DFT results

With DFT-r2SCAN, we obtain for Mo2Ag6O7ClF3 (P3m1) a highest lattice vibrational frequency of 858 cm-1, a ⟨ω_ph⟩ of 252 cm-1, an equivalent Debye temperature for the first phonon frequency moment of 484 K, a maximum phonon gap width Δω_max of 272 cm-1, a ZPVE of 46.9 meV atom⁻¹ and a constant-volume specific heat (Cv, 298 K) of 0.386 J/g·K.